DFT results

Crystal	Symmetry	Case	Theory	Remark	Result
trigonal Nb<sub>2</sub>N (diniobium nitride)	P-31m, No. 162	Ag diffusion by exchange with a vacancy, on the Nb sublattice, in a pair with one Nb vacancy	PBEsol on r2SCAN geometries	not checked against measurements; activation energies built on it missed their lab check	E<sub>m</sub> in the (001) plane 3.38 eV; upper-bound activation energy for migration in three dimensions 3.64 eV; maximum saddle-point energy of the dopant-moving jumps, with the lowest dopant–vacancy pair as zero 0.88 eV
otherwise clean germanium (001)-(2×1) surface	-	reaction H* + H* → H2(g) (recombinative desorption) at the two atoms of one dimer (Ge-H and Si-H), slab model with a 2.56 nm² lateral cell	HSE06-D3(BJ)//r2SCAN+rVV10	r2SCAN+rVV10 missed its lab check on barriers; a higher saddle may lie on the way; other bonds change too; the surface rearranged as it relaxed	activation energy 2.00 eV; reverse reaction barrier relative to the adsorbed product state 0.56 eV
gaseous Mo(C5H12N2S)2(CO)4 (C5H12N2S has SMILES CN(C)C(=S)N(C)C)	-	from the crystal with space group P-1, 2 formula units per primitive cell	rev-vdW-DF2	-	electric dipole moment 10.94 D; average Mo–C bond length 1.993 angstrom; average Mo–S bond length 2.619 angstrom
Hf in place of one Si atom 0.6 Å below the Ni-terminated δ-Ni2Si(100) surface	-	axes b < a < c	RPBE on rescaled rev-vdW-DF2 geometries	the same calculation in rev-vdW-DF2 missed its lab check on pure metals; reference state: metastable, as a structure with a displaced host atom lies lower	E<sub>seg</sub> (vs. equivalent site 3.5 Å deep, negative when this site is preferred) 0.01 eV